Compound  Space group  Case  Functional  Remark  Result
tetragonal TiNiPtGa  I4̄m2, #119  -  r2SCAN + spin-orbit coupling  -  MAE per unit volume 0.41 MJ/m³; MAE 0.14 meV per magnetic atom; magnetocrystalline anisotropy field μ₀H_A 4.9 T; magnetic hardness parameter κ 3.40; upper limit of the energy product 9 kJ/m³
rhombohedral Ba₂MgPd  R3m, #160  -  r2SCAN+rVV10  -  5d-projected local density of states at the Fermi level per eV per barium atom 0.55; 4d-projected local density of states at the Fermi level per eV per palladium atom 0.071
orthorhombic calcium pyroantimonate  Imma, #74  substitutional Co impurity at the Sb site, 4d (0.25, 0.25, 0.75), growth limit minimizing the defect's ΔHf  r2SCAN with HSE06 band edges  further charges may be stable  defect formation enthalpy with the Fermi energy at midgap 1.37 eV
tetragonal NiRhTaO₆  P4₂nm, #102  -  r²SCAN  -  Curie-Weiss temperature θCW 16 K
orthorhombic CsHgAlF₆  Imma, #74  -  r²SCAN  -  absolute value of eQV_zz/h at the mercury nucleus 163 MHz; highest NQR transition frequency for Hg 89.8 MHz
AgIn17Ga11  Cm  -  r²SCAN  -  energy above the convex hull 65 meV per atom
Fe2Pt8Au  C2/m  -  r²SCAN  -  principal EFG component Vzz at the Au site -4.12 ×10²¹ V/m²; gold electric field gradient (EFG) asymmetry parameter 0.21; absolute value of eQV_zz/h at the gold nucleus 54.5 MHz; highest NQR transition frequency for Au 27.5 MHz
RbYTe2  P63/mmc  -  r2SCAN + spin-orbit coupling  -  relaxation-time-normalized electrical conductivity of the undoped crystal parallel to the a axis at 600 K 1.4e-05 ×10¹⁸ per Ω m s